Computed values

Formula & Space group & Case & Theory & Remark & Result \\
\hline
BiGaO3 & Pm-3m & - & DD-r2SCANH with spin-orbit coupling & - & DD-r2SCANH minimum direct gap minus fundamental gap 0.42 eV \\
monoclinic PdTaBO6 & P2/m, monoclinic & - & r2SCAN & - & total magnetic moment per atom 0.00 μB per atom \\
monoclinic Y2Mg3As2P2 & Pm, monoclinic & - & r2SCAN+rVV10 & - & E_f -1.19 eV/atom \\
tetragonal Pt4Ge & I4/mmm, tetragonal & - & PBEsol & - & mass density 17.84 g/cm³; DOS at EF 0.56 per eV per atom \\
Be3Zn3P4 & Pm & (011) surface & r2SCAN & - & γ_surf 0.58 J/m2 \\
tetragonal V2GaSn & P4/mmm, tetragonal & - & r2SCAN & - & atomic volume 16.8 Å³ per atom \\
tetragonal V5Mn2Zn3 & P4/mmm, tetragonal & spin-paired calculation & r2SCAN & - & E_f -0.07 eV/atom \\
orthorhombic Ni2IrO5 & Pnna, orthorhombic & - & r2SCAN+U & - & atomic volume 10.0 Å³ per atom \\
tetragonal ThVO4 & I41/a, tetragonal & - & HSE06 & the magnetic order is undecided & maximum atomic magnetic moment μ_max 0.74 μ_B; net magnetization 0.15 T; FM stabilisation energy against the most favourable competing order 0.0 meV per magnetic atom \\
monoclinic Y2BeO4 & P21/c, monoclinic & - & r2SCAN & - & bulk modulus 163 GPa \\
hexagonal TiNbMn4 & P63mc, hexagonal & spin-paired calculation & r2SCAN & - & atomic volume 12.6 Å³ per atom \\
orthorhombic FeGa2S5 & Pmn21, orthorhombic & - & HSE06+D3 & - & atomic volume 20.0 Å³ per atom \\